Q: What does PBEsol on HSE06 geometries give for the Ca_Hf–Ta_Hf pair in monoclinic HfO2 (defect charge 0, electron spin 1/2, point symmetry ~C1) (remark: this charge is never the stable one)?
A: The total spin-up minus spin-down population of the Ca atoms is 0.01 electrons, the total spin-up minus spin-down population of the Hf atoms is -0.01 electrons, the total spin-up minus spin-down population of the O atoms is 1.00 electrons and the total spin-up minus spin-down population of the Ta atoms is 0.00 electrons.

Task: estimate the rev-vdW-DF2//r2SCAN+rVV10 result for the reaction HF(g) → HF(surface, split or whole) on β-Si3N4(0001) with 6.0 NH2 and 6.0 NH per nm², after adsorbing 2.7 HF per nm² (lateral cell area of 1.50 nm²) (remark: not checked against measurements).
Answer: avg. reaction energy, initial coverage 1.3 nm⁻², final coverage as stated -1.01 eV

Task: estimate the TASK on r2SCAN geometries result for heavily beryllium-doped germanium (Fd-3m, 3.12% of sites substituted, 1.4×10²¹ cm⁻³) (periodic dopants in the neutral charge state, undoped r2SCAN lattice vectors, spin-orbit effects omitted, bottom of the conduction band taken at L) (remark: the same calculation in HSE06 missed its lab check; the band edge that is followed isn't the host's outermost in this method).
Answer: theoretical band gap change of the undoped host at the same hole concentration in a jellium background 0.033 eV

Task: estimate the rev-vdW-DF2 on r2SCAN+rVV10 geometries result for the reaction Si-O + H2S → Si-SH + H-O of one molecule with one Si-O bond in H-containing amorphous SiOCN (11 at.% H, simulated as Si40O40N18C10H14) (lowest value found among bonds of this type) (remark: barely checked against measurements; the glass is a bond-switching model; probably about 0.2 eV too low, to judge by coupled cluster on molecules).
Answer: energy of the transition state with respect to the separated reactants (free molecule and glass) 0.86 eV